Calculations on BiV3O9 in C222_1 with r2SCAN shifted to the HSE06 gap yield a static refractive index n(0) of 2.13, an optical permittivity ε_opt of 4.52, an index of refraction at 589 nm of 2.21, a double refraction at long wavelengths of 0.082, a birefringence value (Δn) at λ = 589 nm of 0.088 and an Abbe number of 18.